Computed values

r²SCAN+rVV10 run on trigonal Pb2Se3Sn (space group P-3m1, trigonal) finished: V/N = 28.2 Å3/atom
PET-OMat-S (machine-learned potential) run on trigonal AlP2Sc (space group P3m1, trigonal) finished: V/N = 23.5 Å3/atom
GGA-PBE run on Na2TaNbO6 (space group Amm2) finished: V/N = 17.1 Å3/atom
SevenNet-0 (machine-learned potential) run on HfTiO4 (space group P-421m) finished: V/N = 11.7 Å3/atom
PET-OMAD-S+D3(BJ) (machine-learned potential) run on orthorhombic S3SnSr (space group Pnma, orthorhombic) finished: V/N = 21.2 Å3/atom
PET-OMat-S (machine-learned potential) run on orthorhombic C5Hf2Ta3 (space group Immm, orthorhombic) finished: V/N = 11.7 Å3/atom
GGA-PBE run on trigonal Al2GaIn3N6 (space group P31m, trigonal) finished: V/N = 13.5 Å3/atom
GGA-PBE run on cubic BrClCs2 (space group Fm-3m, cubic) finished: V/N = 40.5 Å3/atom